| Compound | Symmetry | Method | Result |
|---|---|---|---|
| triclinic Ac₂AsO₂ | P1̄, no. 2 | r²SCAN | Ac–O nearest-neighbor distance 2.44 Å; closest As–As contact distance 2.59 Å |
| monoclinic AsAuO₂ | C2, no. 5 | r²SCAN+rVV10 | As–O nearest-neighbor distance 1.68 Å; Au–O nearest-neighbor distance 2.05 Å |
| cubic Ti-Nb-Mo compound Ti₂NbMo | F4̄3m, no. 216 | r²SCAN | Ti–Mo nearest-neighbor distance 2.80 Å; Ti–Nb nearest-neighbor distance 2.80 Å; closest Ti–Ti contact distance 2.80 Å |
| Mn3As2 | Cmc21 | r²SCAN | Mn–As nearest-neighbor distance 2.44 Å |
| monoclinic yttrium zirconium niobium nitride (Y₃Zr₂NbN₆) | C2/m, no. 12 | r²SCAN | Nb–N nearest-neighbor distance 2.28 Å; Zr–N nearest-neighbor distance 2.28 Å; Y–N nearest-neighbor distance 2.40 Å |
| tetragonal lanthanum manganese iron silicide (La₂Mn₃FeSi₄) | P4̄m2, no. 115 | r²SCAN | Fe–Si nearest-neighbor distance 2.42 Å; Mn–Si nearest-neighbor distance 2.42 Å; La–Si nearest-neighbor distance 3.20 Å |
| KEuW2O8 | C2/c | r²SCAN | W–O nearest-neighbor distance 1.78 Å; Eu–O nearest-neighbor distance 2.32 Å; K–O nearest-neighbor distance 2.83 Å |
| trigonal yttrium chromium neptunium oxide (YCrNpO₆) | P3̄1c, no. 163 | r²SCAN | Cr–O nearest-neighbor distance 1.98 Å; Np–O nearest-neighbor distance 2.07 Å; Y–O nearest-neighbor distance 2.29 Å |
| MgRh5Al4 | P4/mmm | r²SCAN | Rh–Al nearest-neighbor distance 2.52 Å; Mg–Rh nearest-neighbor distance 2.68 Å |
| Ba3Pd4Al7 | C2/m | r²SCAN | Pd–Al nearest-neighbor distance 2.50 Å; closest Al–Al contact distance 2.66 Å; Ba–Pd nearest-neighbor distance 3.13 Å |
| cubic Cr-Pt-Zn compound CrPtZn₂ | Fm3̄m, no. 225 | r²SCAN | Cr–Zn nearest-neighbor distance 2.64 Å; Pt–Zn nearest-neighbor distance 2.64 Å |
| rhombohedral Ca-Rh-Pd-In compound CaRhPd₂In₄ | R3̄m, no. 166 | r²SCAN | Pd–In nearest-neighbor distance 2.76 Å; Rh–In nearest-neighbor distance 2.77 Å; Ca–In nearest-neighbor distance 3.27 Å |
| triclinic C₁₁H₁₁NO₃S | P1̄, no. 2 | r²SCAN+rVV10 | H–O nearest-neighbor distance 1.02 Å; C–H nearest-neighbor distance 1.08 Å; C–O nearest-neighbor distance 1.22 Å; C–N nearest-neighbor distance 1.37 Å; closest C–C contact distance 1.39 Å; C–S nearest-neighbor distance 1.74 Å |
| Y6NiSe3S2 | C2/m | r²SCAN | Y–Ni nearest-neighbor distance 2.67 Å; Y–S nearest-neighbor distance 2.81 Å; Y–Se nearest-neighbor distance 2.89 Å |
| monoclinic C₉H₇BrN₂O | P2₁/c, no. 14 | r²SCAN+rVV10 | C–H nearest-neighbor distance 1.08 Å; C–N nearest-neighbor distance 1.15 Å; C–O nearest-neighbor distance 1.23 Å; closest C–C contact distance 1.39 Å; C–Br nearest-neighbor distance 1.90 Å |
| orthorhombic francium thallium arsenide (Fr₂TlAs) | Amm2, no. 38 | r²SCAN+rVV10 | Tl–As nearest-neighbor distance 2.79 Å; Fr–As nearest-neighbor distance 3.79 Å |